Simulation summary

H_i near the interfaces of the HfO2/SiO2/Si(110) stack, 1.7 Å into the amorphous SiO2 from interface 4, the lower (110) face of Si against SiO2, bonded to 1 O at charge +1, bonded to 2 Hf at charge -1 by HSE06 (remark: one site in one model; a metastable level; the H stays a proton, with its electrons on the stack's own atoms; a charge may be bound only by the small cell; its depth differs with its charge; this method missed its lab check) → E(0/-1) − E_V, with E_V of Si 0.34 eV, depth of the (0/-1) transition level below the Si conduction band edge 0.79 eV, ε(0/-1) − E_VBM, a-HfO2 2.92 eV, depth of the (0/-1) defect level below the conduction band edge of amorphous HfO2 2.63 eV, ε(0/-1) − E_VBM, a-SiO2 3.82 eV, depth of the (0/-1) defect level below the conduction band edge of amorphous SiO2 3.65 eV
SiO2/Si(001) interface (model 4), Si dangling bond (backed by three Si, a centre of the Pb family) near the interface, Si side of interface 1, d = 1.3 Å by r2SCAN (remark: one site in one model; the same calculation in HSE06 failed its lab check) → E(0/-1) − E_V, with E_V of Si 0.73 eV
near-interfacial nitrogen vacancy in the Si3N4/Si(111) system, 3.6 Å deep in the a-Si3N4 layer measured from interface 2, bonded to 3 Si by TASK (remark: one site in one model; one charge is only metastable; the glass itself may hold the carrier; the carrier is trapped on other atoms nearby; not converged with the cell's size; the same calculation in HSE06 missed its lab check) → E(+3/+2) − E_V, with E_V of Si -0.13 eV
an N vacancy near the interface of Si4O5N2 on Si(001), 3.4 Å into the amorphous Si4O5N2 from interface 1, at a site bonded to 3 Si by HSE06 (remark: one site in one model; the defect moves or rebonds away from this site; includes a wider rearrangement of the stack; this method missed its lab check) → E(+1/0) − E_V, with E_V of Si 1.00 eV, depth of the (+1/0) transition level below the Si conduction band edge 0.12 eV, ε(+1/0) − E_VBM, a-Si4O5N2 3.39 eV, depth of the (+1/0) defect level below the conduction band edge of amorphous Si4O5N2 2.61 eV
silicon vacancy close to the Si(001)/HfO2 interface, 0.3 Å into the Si from interface 1, the upper (001) face of Si against HfO2, at a site bonded to 2 O + 2 Si by TASK (remark: one site in one model; includes a wider rearrangement of the stack; not converged with the cell's size; the same calculation in HSE06 missed its lab check) → E(0/-2) − E_V, with E_V of Si 0.85 eV